First-principles data

Mg at the Cu/TaN coincidence phase boundary, (111) plane of Cu against the Ta-terminated (0001) plane of WC-type TaN, lowest-energy interstitial site, 1 solute per 0.66 nm², 4:3 surface-cell coincidence, twist 30°, TaN strain -0.6% and -0.6% by r²SCAN (remark: not checked against measurements; an idealized interface, with no sites tried inside the TaN) => energy of the segregated solute minus that of the solute on a substitutional site in bulk Cu 1.24 eV
clean Co(0001) compared with amorphous SiO2 with an OH density of 4.1 nm⁻², initial uptake of HfCl4 after the inhibitor 3-hexyne (100 Pa; a layer with a one-molecule gap in each cell wherever it stays), P_prec = 10 Pa by transition-state theory on r2SCAN+rVV10 (no better than guessing on published processes) (remark: this method missed its lab check on sticking probabilities; first steps on ideal surfaces, not a film's selectivity; one patch of a glass that a learned potential made; the limits are for a further step that takes 1 s or no time; the slab has a lower form; this approach missed its lab check on selectivity; uptake on Co(0001) is rough) => lower limit of the common logarithm of the Co(0001)-to-SiO2 uptake-rate ratio at 150 °C -7.1, lower limit of the common logarithm of the Co(0001)-to-SiO2 uptake-rate ratio at 250 °C -8.9, lower limit of the common logarithm of the Co(0001)-to-SiO2 uptake-rate ratio at 350 °C -10.0, upper limit of log10 of the uptake rate on Co(0001) over that on SiO2 at 150 °C 0.0, upper limit of log10 of the uptake rate on Co(0001) over that on SiO2 at 250 °C 0.0, upper limit of log10 of the uptake rate on Co(0001) over that on SiO2 at 350 °C 0.0
H2* → 2 H* on C6H6-precovered Mo(110) (2.3 C6H6/nm²), slab cell with a surface area of 1.75 nm² by optB88-vdW//rev-vdW-DF2 (remark: the same calculation in rev-vdW-DF2 missed its lab check on clean surfaces' barriers; the clean surface's cell may differ in width) => ΔE_a,app (covered − clean), with gas-phase reference states -0.06 eV
amorphous Ga2O3, Ga atom (bonded to 5 O at 1.90 to 2.07 Å), defect-free, quenched sample 1 by LAK on r2SCAN geometries (remark: such values missed their lab check; a learned potential made the glass) => C_Q (e²qQ/h) of ⁷¹Ga 6.8 MHz